Simulation summary

| Compound | Symmetry | Functional | Calculated band gap [eV] |
|---|---|---|---|
| GdBaLiO₃ | Cmcm, #63 | HSE06 | 4.41 |